Al4Fe8Y (space group I4/mmm)
functional: GGA-PBE
volume: 14 Å³ per atom

CuNi3Zn4 (space group I4/mmm)
functional: r²SCAN
volume: 12 Å³ per atom

Hg2SeTe (space group C2/m)
functional: LDA
volume: 25 Å³ per atom

LiNaNb2O6 (space group R3), -1.6% isotropic strain within the (0001) plane
functional: GGA-PBE
volume: 12 Å³ per atom

ordered Cd0.5Zn0.5Te (space group R3m), pressure: 0.5 GPa
functional: PET-OMat-S (machine-learned potential)
volume: 32 Å³ per atom

ordered Ta0.5Nb0.5N (space group Pmm2)
functional: PET-OMat-S (machine-learned potential)
volume: 11 Å³ per atom

ordered GaAs0.25P0.75 (space group P-43m), [110] axis strained uniaxially by -2.4%
functional: PET-MAD-S 1.6 (machine-learned potential)
volume: 21 Å³ per atom

C4FeZn3 (space group Immm)
functional: GGA-PBE
volume: 10 Å³ per atom